| crystal | space group | method | computed band-gap energy [eV] |
|---|---|---|---|
| trigonal HgAs2O6 | P-31m | DFT (LDA) | 0.93 |